Calculated properties

- SnSrO3 in Cmcm, No. 63, uniaxially strained by +1.6% along [100], zero transverse strain: GGA-PBEsol energy relative to the unstrained cell 3.177 meV/atom, uniaxial stress, positive in tension 4.767 GPa
- rock-salt MgO, +2% [001] uniaxial strain: optPBE-vdW energy relative to the unstrained cell 2.538 meV/atom, uniaxial stress, positive in tension 4.296 GPa
- SnHgAgCuSe2Te2 in C2, No. 5, +0.8% biaxial strain parallel to (010): HSE energy relative to the unstrained cell 0.572 meV/atom, mean in-plane stress, positive in tension 0.392 GPa
- Zn2Mg2S3Se in P3m1, No. 156, uniaxially strained by +2% along [11-20], zero transverse strain: PET-OMat-S (machine-learned potential) energy relative to the unstrained cell 2.482 meV/atom, uniaxial stress, positive in tension 1.728 GPa
- rock-salt BaO in Fm-3m, No. 225, uniaxially strained by +2.4% along [001], zero transverse strain: rigid-ion Morse (force field) energy relative to the unstrained cell 4.668 meV/atom, uniaxial stress, positive in tension 2.848 GPa
- FePdPt2 in P4/mmm, +0.75% uniaxial strain along [110]: EAM (force field) energy relative to the unstrained cell 0.514 meV/atom, uniaxial stress, positive in tension 1.563 GPa
- antifluorite Li2O, -4.5% biaxial (110) strain at constant perpendicular cell length: WC energy relative to the unstrained cell 23.19 meV/atom, mean in-plane stress, positive in tension -11.01 GPa
- L21 AlCo2Ta, -0.75% biaxial strain parallel to (001): EAM (force field) energy relative to the unstrained cell -0.177 meV/atom, mean in-plane stress, positive in tension 0.357 GPa
- Al4GeO8 in C2/m, No. 12, -1% [100] uniaxial strain: rigid-ion Morse (force field) energy relative to the unstrained cell 0.405 meV/atom, uniaxial stress, positive in tension -1.363 GPa
- SnHgYb in P63mc, No. 186, +1% biaxial strain parallel to (0001): HSE energy relative to the unstrained cell 2.100 meV/atom, mean in-plane stress, positive in tension 1.220 GPa
- TaPtAl in F-43m, -3.6% uniaxial strain along [110], other dimensions held: r²SCAN energy relative to the unstrained cell 24.72 meV/atom, uniaxial stress, positive in tension -12.22 GPa
- L10 FeNi in P4/mmm, No. 123, -1.5% [100] uniaxial strain: EAM (force field) energy relative to the unstrained cell 1.879 meV/atom, uniaxial stress, positive in tension -4.010 GPa
- Sn2OFBr in Cmme, No. 67, sheared by +3.6% between the [010] and [001] axes: mBEEF energy relative to the unstrained cell -3.755 meV/atom, shear stress 0.030 GPa
- Hg3Zn2Te5 in I-4m2, -1.2% uniaxial strain along [001]: BEEF-vdW energy relative to the unstrained cell 0.380 meV/atom, uniaxial stress, positive in tension -0.283 GPa
- Bi2CaBaO4I2 in Amm2, No. 38, +2% biaxial strain parallel to (001): SevenNet-0 (machine-learned potential) energy relative to the unstrained cell 5.679 meV/atom, mean in-plane stress, positive in tension 1.838 GPa
- CuKCl2 in R-3m, No. 166, -1% biaxial strain parallel to (0001): r²SCAN energy relative to the unstrained cell 0.215 meV/atom, mean in-plane stress, positive in tension -0.098 GPa
- Al3In2P4Sb in R3m, No. 160, -1% biaxial strain parallel to (11-20): GFN1-xTB (tight binding) energy relative to the unstrained cell 1.011 meV/atom, mean in-plane stress, positive in tension -0.711 GPa
- Ti6Al3C2N in Cm, +1.2% biaxial strain in the (010) plane: MACE-MPA-0 (machine-learned potential) energy relative to the unstrained cell 3.542 meV/atom, mean in-plane stress, positive in tension 3.416 GPa
- Zn3SSe2 in I-4m2, No. 119, +2.4% biaxial (001) strain at constant perpendicular cell length: PBEsol+D3 energy relative to the unstrained cell 10.48 meV/atom, mean in-plane stress, positive in tension 3.584 GPa
- AlScN2 in R3m, No. 160, -2% biaxial strain parallel to (11-20): r²SCAN energy relative to the unstrained cell 10.85 meV/atom, mean in-plane stress, positive in tension -6.726 GPa
- geikielite (MgTiO3) in R-3, +3% biaxial strain in the (11-20) plane, other dimensions held: r²SCAN energy relative to the unstrained cell 21.55 meV/atom, mean in-plane stress, positive in tension 10.48 GPa
- ZrSiO4 in I41/amd, No. 141, +4.5% biaxial strain parallel to (110): r2SCAN+D3(BJ) energy relative to the unstrained cell 42.53 meV/atom, mean in-plane stress, positive in tension 13.50 GPa
- Bi3AgS6 in P-1, No. 2, -1.6% [010] uniaxial strain: GGA-PBEsol energy relative to the unstrained cell 1.233 meV/atom, uniaxial stress, positive in tension -1.054 GPa
- orthorhombic LuLaO3, +1% biaxial strain parallel to (001): PET-MAD-S 1.6 (machine-learned potential) energy relative to the unstrained cell 2.033 meV/atom, mean in-plane stress, positive in tension 2.225 GPa